Calculated properties

MACE-MPA-0 (machine-learned potential) predicts that 15R-silicon carbide ((11-20)-plane biaxial strain: -0.8%) has a lowest zone-center optical phonon frequency (negative if imaginary) of 156.9 cm⁻¹.

DFT-LDA gives rhombohedral CdB2PbO6 (R-3, #148) ((10-10)-plane biaxial strain: +2.4%, cell clamped out of plane) a calculated smallest direct gap of 1.629 eV.

DFT (PBEsol) predicts that orthorhombic NbMoAgAl5 (Pmm2, #25) has a bulk resistivity at room temperature of 42.0 micro-ohm cm.

r2SCAN meta-GGA gives tetragonal LaNiP (I4_1md, #109) a density of states N(E) averaged over approximately E_F ± 0.2 eV of 0.430 states/eV per atom.